{"formula": "alpha-Al₂O₃", "case": "defect pair of Hf incorporated on the Al sublattice and F incorporated on the O sublattice, charge -2, atom: Al with 1 F at 1.82 Å and 5 O at 1.96 to 2.10 Å, 1.8 Å from the defect", "xc": "r2SCAN", "ground-state partial charge on aluminum from Bader analysis [e]": 2.00, "shift in the QTAIM atomic charge of Al from its value in the defect-free crystal [e]": -0.51}
{"formula": "second intermediate in the aqueous cleavage of the Ge-O bond of GeF3-OSi(OH)3 (a cluster model of a silicate of Ge) by H3PO4", "case": "3 further explicit waters, etchant at 1 mol/L, associative path; at this point: adduct", "xc": "ωB97M-V/SMD//B3LYP-D4", "Ge-O WBO (bond to leaving group)": 0.72, "partial charge on the central Ge from IAO population analysis [e]": 1.91, "charge of the departing O atom in the intrinsic atomic orbital basis [e]": -0.98}
{"formula": "reaction Rh(hfac)(CO)2(g) + 5/2 H2(g) → Rh(s) + 2 CF3CHO(g) + 2 CO(g) + CH4(g)", "case": "hfac: hexafluoroacetylacetonate", "xc": "r²SCAN+rVV10//rev-vdW-DF2", "remark": "this method missed its lab check, putting depositions too far uphill", "reaction energy without zero-point or thermal corrections [eV]": 1.07, "reaction free energy at 200 °C with each gas at 1 bar [eV]": -0.32, "reaction free energy at 300 °C with each gas at 1 bar [eV]": -0.64, "reaction free energy at 400 °C with each gas at 1 bar [eV]": -0.95}
{"formula": "4H-SiC", "sg": "P6₃mc, no. 186", "case": "defect pair of vanadium incorporated on the Si sublattice and Mg incorporated on the Si sublattice, 4H, q = -2, C1 defect symmetry", "xc": "r2SCAN", "⟨d(Mg–C)⟩ over 4 C neighbors of the defect Mg [Å]": 2.086, "total spin magnetic moment [μB]": 1}